NbGe2 on top of InGaAs2(110) | r2SCAN with HSE06 band edges (remark: this method failed a lab check: a barrier's change between two contacts on one III–V crystal; this method failed a lab check: a barrier's change between two nitrides or other such compounds on Si or Ge) | n-type Schottky barrier: -0.07 eV | p-type Schottky barrier: 0.58 eV
Ca5P3O12F(0001) (P63/m) with a HfMo2(111) (Fd-3m) overlayer | r2SCAN+rVV10 with HSE06 band edges (remark: this method failed a lab check: a barrier's change between two metals on one substrate) | n-type Schottky barrier: 2.67 eV | p-type Schottky barrier: 4.87 eV
I41md TaP(101) on I-42d ZnSnSb2(110) | r2SCAN+rVV10 with HSE06 band edges (remark: this method failed a lab check: a barrier's change between two metals on one substrate) | n-type Schottky barrier: 0.23 eV | p-type Schottky barrier: 0.13 eV
K on top of 6H-SiC(0001) | r2SCAN with HSE06 band edges (remark: this method failed its lab check) | n-type Schottky barrier: 0.01 eV | p-type Schottky barrier: 2.89 eV
HfB2 on top of Ge(111) | r2SCAN with HSE06 band edges (remark: this method failed its lab check) | n-type Schottky barrier: 0.67 eV | p-type Schottky barrier: -0.01 eV
a-Zr0.6Sc0.4O1.8/4H-SiC interface | r2SCAN with hybrid band edges (remark: a learned potential made the glass; this method failed a lab check: barrier for electrons) | electron injection barrier: 0.436 eV
Tb on top of GaN(10-10) | r2SCAN with HSE06 band edges (remark: this method failed its lab check; 4f levels left out) | n-type Schottky barrier: 1.28 eV | p-type Schottky barrier: 1.88 eV
V(110) on K-ended KMgF3(001) (cubic perovskite structure) | r2SCAN+rVV10 with HSE06 band edges | n-type Schottky barrier: 3.10 eV